Calculated properties

PbZn2CdSe2Te2 (Cm) / HISS (remark: doubtful: the cell and its end members may not have kept one structure) / energy of mixing from PbCd3Se2Te2 and PbZn3Se2Te2 in the Cm structure: 7.040 meV/atom